Relaxed structures from a DFT study of Ag on Pd's site in free-standing monolayer PdS2 (pentagonal)

They can include metastable forms and reference structures, such as a clean host or a free molecule. Learned potentials proposed many of the starting structures, and made any amorphous part.

A slab (AgPd23S48, charge -1), relaxed in rev-vdW-DF2:
72
Lattice="16.3053 11.1023 0 -16.3053 11.1023 0 0 0 17" pbc="T T F"
S -11.884 12.433 7.369
S -13.683 9.436 7.628
S -8.146 9.542 7.609
S -6.534 12.359 7.636
S -8.154 15.15 7.707
S -6.559 6.76 7.788
S 4.303 6.794 7.828
S 9.735 6.812 7.838
S -2.73 9.548 7.761
S 2.705 9.568 7.836
S -1.131 12.345 7.753
S -2.728 15.137 7.77
S 2.701 15.085 7.805
S 4.266 17.849 7.752
S 2.637 4.029 7.891
S -1.15 6.765 7.883
S 8.133 9.574 7.911
S 4.306 12.333 7.865
S 8.148 15.091 7.874
S -1.147 17.919 7.859
S 13.565 9.591 8.038
S 9.738 12.331 7.984
S -2.713 3.971 8.053
Pd -11.474 8.936 8.224
Pd -8.702 11.712 8.219
S -1.121 1.194 8.289
Pd 4.864 3.408 8.323
Pd -8.73 6.173 8.422
Pd -6.015 8.945 8.363
Pd -3.292 11.72 8.378
Pd -6.007 14.503 8.372
Pd -0.584 14.501 8.44
Pd 2.156 6.208 8.506
Pd 7.578 6.174 8.464
Pd 4.856 8.945 8.515
Pd -0.586 8.951 8.465
Ag -14.171 11.724 8.506
Pd 2.136 11.723 8.476
Pd 4.858 14.495 8.497
Pd 2.116 17.238 8.468
Pd -3.305 17.273 8.496
Pd -3.303 6.17 8.554
Pd 10.278 8.942 8.586
Pd 7.564 11.726 8.579
Pd 10.287 14.501 8.61
S -10.909 11.149 8.708
Pd -0.592 20.038 8.663
Pd -0.559 3.409 8.769
Pd 12.974 11.733 8.762
S -9.318 8.371 8.931
S -9.289 13.858 8.939
S -5.464 11.117 8.981
S -3.86 13.872 9.043
S 5.422 5.531 9.111
S -3.874 8.356 9.095
S -0.033 11.114 9.088
S 1.566 13.876 9.119
S -5.463 16.634 9.117
S -0.033 16.648 9.137
S 5.422 16.677 9.092
S 1.634 19.412 9.1
S -5.474 5.584 9.188
S 0.006 5.601 9.229
S 7.001 8.311 9.186
S 1.572 8.365 9.157
S 5.402 11.101 9.199
S 7.001 13.895 9.202
S 10.803 11.085 9.33
S -3.883 19.396 9.258
S -3.89 2.801 9.371
S 1.65 2.914 9.372
S 16.151 11.008 9.631
